Simulation summary

At the rev-vdW-DF2 level, Al(C2H5) adsorbed on Al/Rh-terminated RhAl(110) shows a d(Al_ads–Rh_surf), shortest of 2.45 Å, a shortest bond between an Al atom of the adsorbate and an Al atom of the surface of 2.90 Å, an intra-adsorbate Al–C bond length of 1.97 Å, an intra-adsorbate C–H bond length of 1.10 Å and a length of the C–C bond in the adsorbed state of 1.54 Å. According to rev-vdW-DF2, Al(acac)(CH3) on the Rh(111) surface (acac: acetylacetonate) has a d(Al_ads–Rh_surf), shortest of 2.60 Å, a d(C_ads–Rh_surf), shortest of 2.17 Å, a d(O_ads–Rh_surf), shortest of 2.14 Å, an intra-adsorbate Al–C bond length of 1.96 Å, a longest carbon-carbon bond length in the adsorbate of 1.51 Å and a maximum Al-O bond length within the adsorbate of 1.86 Å.